Calculated properties

| formula | case | method | remark | mean cation Bader charge in cation plane 13 [e] | mean cation Bader charge in cation plane 14 [e] | mean cation Bader charge in cation plane 15 [e] | mean cation Bader charge in cation plane 16 [e] | mean cation Bader charge in cation plane 17 [e] |
|---|---|---|---|---|---|---|---|---|
| short-circuited stack of SrO-ended SrRuO$_{3}$(001) bottom electrode, tetragonal P4mm PbTiO$_{3}$ (001) film and SrO-ended SrMoO$_{3}$(001) top electrode | 17 cation planes thick, ending in TiO2, cubic perovskite SrRuO3 and cubic perovskite SrMoO3 strained to fit the film, abrupt single-domain model, polarized away from the top interface, reached by spontaneous reversal from the opposite polarity, planes counted from the interface that the polarization points away from | r2SCAN+rVV10 | not checked against measurements | 2.30 | 1.43 | 2.30 | 1.43 | 2.27 |